Computed values

When S_N in wurtzite gallium(III) nitride [P6_3mc] is calculated with r²SCAN, the Bader charge of the S atom (defect charge +1) is -1.05 e.
We ran r²SCAN on S on O's site in Pb2ZrTiO6 [R3m] (on the 9b site with 1 Ti + 1 Zr neighbours at a mean 2.05 Å) and found that its Bader charge of the S atom (defect charge +6) is 1.86 e and its Bader charge of the S atom (defect charge 0) is -1.11 e.
We ran r2SCAN+rVV10 on S_Te in rhombohedral germanium monotelluride and found that its Bader charge of the S atom (defect charge 0) is -0.84 e.
We ran r²SCAN on S_O in disilicon dinitride oxide [Cmc2_1] and found that its Bader charge of the S atom (defect charge 0) is -1.48 e and its Bader charge of the S atom (defect charge -2) is -1.44 e.